Simulation summary

Calculations on RuCp2 adsorbed on GaAs(100)-(2×2), ending in As dimers with one H each (coverage 0.78 per nm², intact) with r2SCAN+rVV10 yield a closest nonbonded contact between adsorbate Ru and surface H of 3.07 Å and a largest Ru-C bond length change, adsorbed minus free molecule of 0.011 Å.